First-principles data

[PBEsol] Mo₃AsP₂ (No. 187): formation energy from the elements = -0.60 eV atom⁻¹
[r²SCAN+SOC] La₃SbAs₂ (No. 71): formation energy from the elements = -1.72 eV atom⁻¹
[MACE-MPA-0 (machine-learned potential)] BaCdO₂ (No. 152): formation energy from the elements = -1.89 eV atom⁻¹
[SG4] AuScS₂ (No. 166): formation energy from the elements = -1.13 eV atom⁻¹
[MACE-MPA-0 (machine-learned potential)] Ca₂Pd₃Ga (No. 166): formation energy from the elements = -0.80 eV atom⁻¹
[PET-MAD-S 1.6 (machine-learned potential)] Mg4SeTe3 (P-4m2): formation energy from the elements = -1.17 eV atom⁻¹
[PBEsol] In₂PbI₆ (No. 146): formation energy from the elements = -0.69 eV atom⁻¹
[optB88-vdW] ordered Sn₀.₅Ge₀.₂₅Si₀.₂₅ (No. 156) (remark: doubtful: it includes the strain energy of another functional's geometry): formation energy from the elements = 0.14 eV atom⁻¹
[BLYP] BaSrCdF₆ (No. 44): formation energy from the elements = -3.38 eV atom⁻¹
[r2SCAN] CsGeF₃ (No. 11): formation energy from the elements = -2.65 eV atom⁻¹
[r2SCAN] RhAg₂CuAl₄ (No. 156): formation energy from the elements = -0.30 eV atom⁻¹
[r2SCAN] RuAsSe (P21/c): formation energy from the elements = -0.49 eV atom⁻¹
[r2SCAN] CaMgRh2O2 (Fmmm): formation energy from the elements = -1.16 eV atom⁻¹
[HSE06] BaAg₂Cl₈ (No. 97) (remark: doubtful: it includes the strain energy of another functional's geometry): formation energy from the elements = -0.89 eV atom⁻¹
[r2SCAN] BaSnHgO₂Cl₂ (No. 8): formation energy from the elements = -1.73 eV atom⁻¹
[MACE-MPA-0 (machine-learned potential)] CsKAuSb (No. 40): formation energy from the elements = -0.50 eV atom⁻¹
[PBEsol] Sc₂Hf₃N₄ (No. 164): formation energy from the elements = -1.83 eV atom⁻¹
[MACE-MPA-0 (machine-learned potential)] W₂VC₂Si (No. 38): formation energy from the elements = -0.01 eV atom⁻¹
[vdW-DF3-opt2] AgYGaSn (No. 47) (remark: doubtful: it includes the strain energy of another functional's geometry): formation energy from the elements = -0.48 eV atom⁻¹
[PBEsol] Y₂Hf₂O₇ (No. 12): formation energy from the elements = -3.51 eV atom⁻¹
[r2SCAN] ordered GaTa₀.₅Nb₀.₅O₄ (No. 65): formation energy from the elements = -2.59 eV atom⁻¹
[r2SCAN] Pb₃SiGe₄ (No. 25): formation energy from the elements = 0.22 eV atom⁻¹
[LDA] Ta₃Ti₃N₄ (No. 99) (remark: doubtful: it includes the strain energy of another functional's geometry): formation energy from the elements = -1.43 eV atom⁻¹
[PBEsol] ordered PdAl₀.₂₅Ga₀.₇₅ (No. 229): formation energy from the elements = -0.67 eV atom⁻¹